Task: estimate the DD-RSH-CAM result for Rb$_2$Sc$_2$F$_4$Br$_3$Cl in I4mm, No. 107 (ε$_{biax}$ = -1.5% in the (001) plane).
Answer: computed smallest direct gap 7.850 eV

Task: estimate the HSE12s+SOC result for Ti$_2$WAl$_3$ intermetallic in P2/m, No. 10.
Answer: density of states within about 0.4 eV of the Fermi level 0.506 states/eV per atom